DFT results

isotropic Eliashberg theory in r²SCAN run on cubic Ru3ZrC (Pm-3m) finished: superconducting temperature by isotropic Eliashberg theory = 0.0 K